Simulation summary

r²SCAN+rVV10 predicts that the reaction AsH3(g) → AsH2* + H* (dissociative adsorption) at neighbouring atoms of two dimers in one row (bare Si and bare Si) on Si(001)-(2×1) with all other surface sites capped by H (2.36 nm² supercell) (remark: this method missed its lab check on barriers; no saddle was found; the barrier from the intact adsorbed state is unknown) has an activation barrier (from the start of the path) of 0.00 eV. r²SCAN+rVV10 gives the reaction O-Hf(NEtMe)3* + MeNH2 → O-Hf(NHMe)(NEtMe)2* + HNEtMe (co-reactant's ligand exchange; following O-H* + Hf(NEtMe)4 → O-Hf(NEtMe)3* + HNEtMe; the grafted Hf is bonded to one O and one OH of the surface) on SiO$_{2}$(101) surface (α-cristobalite) bearing 4.9 OH/nm² as single silanols (1.63 nm² supercell) (remark: this method missed its lab check on barriers; a barrierless path may exist; a lower path may exist) an activation barrier (from the adsorbed state) of 1.09 eV and a transition-state energy (relative to the separated reactants) of 0.26 eV.